We ran PET-OMat-S (machine-learned potential) on FeGa₆Y₂(111) surface (Fm3̄m) (4.9 Å thick) and found that its surface energy σ is 1.08 J/m2. We ran GGA-PBEsol on LaPPt₂Sn(110) surface (P4/nmm) (8.9 Å thick) and found that its surface energy σ is 1.07 J/m2. When O₃PbSn(112̄0) surface (R3̄c) (11.6 Å thick) is calculated with HSE, the surface energy σ is 1.08 J/m2. We ran r²SCAN+SOC on GaPdY₂(110) surface (P4/mmm) (12.4 Å thick) and found that its surface energy σ is 1.14 J/m2. We ran rev-vdW-DF2 on the (110) surface of Sc4Pd5Ag (P4/mmm) (9.3 Å film) (remark: doubtful: it includes the strain energy of another functional's geometry) and found that its surface energy σ is 1.37 J/m2. We ran r²SCAN+SOC on the (10-10) surface of In3Sb2 (P-3m1) (12.7 Å film) and found that its surface energy σ is 0.38 J/m2. When Fe₈Sn(001) surface (I4/mmm) (7.1 Å thick) is calculated with GGA-PBEsol, the surface energy σ is 2.66 J/m2. We ran PET-MAD-S 1.6 (machine-learned potential) on Pd₂PtZr(001) surface (Cmcm) (9.2 Å thick) and found that its surface energy σ is 1.79 J/m2. When BiO₆ScSr₂(112̄0) surface (R3̄) (5.8 Å thick) is calculated with HSE, the surface energy σ is 1.01 J/m2. We ran mBEEF on HfNiSc(001) surface (Pnma) (15.3 Å thick) (remark: doubtful: it includes the strain energy of another functional's geometry) and found that its surface energy σ is 1.77 J/m2. When AsAuTe(001) surface (Pnma) (8.6 Å thick) is calculated with mBEEF (remark: doubtful: it includes the strain energy of another functional's geometry), the surface energy σ is 0.65 J/m2. When Ag₂InO₄Sc(101̄0) surface (P3̄m1) (8.4 Å thick) is calculated with MACE-MPA-0 (machine-learned potential), the surface energy σ is 0.67 J/m2. We ran HSE on Sn₂V(0001) surface (P6₄22) (4.9 Å thick) (remark: doubtful: it includes the strain energy of another functional's geometry) and found that its surface energy σ is 0.47 J/m2. We ran SevenNet-l3i5 (machine-learned potential) on Ag₅Br₂F₃(100) surface (C2/m) (5.1 Å thick) and found that its surface energy σ is 0.22 J/m2. We ran PET-OMat-S (machine-learned potential) on Cd₄Se₃Te(112̄0) surface (R3m) (6.6 Å thick) and found that its surface energy σ is 0.25 J/m2. When the (100) surface of HfCuGe2 (P4/nmm) (5.6 Å film) is calculated with HSE (remark: doubtful: it includes the strain energy of another functional's geometry), the surface energy σ is 1.89 J/m2.